Simulation summary

At the r²SCAN+rVV10//rev-vdW-DF2 level, the reaction Ru(CH2CHCH2)2(cod)* → Ru(CH2CHCH2)(CH2CHCH)(cod)* + H* on Ru(0001) precovered with 1.9 CH2CHCH2 per nm² (1.59 nm² cell, cod: 1,5-cyclooctadiene) (remark: the same calculation in rev-vdW-DF2 missed its lab check on clean surfaces' barriers) shows a reaction barrier measured from the adsorbed reactant of 0.14 eV and a ΔΔE_TS (covered − clean, each vs. gas phase) of 0.19 eV.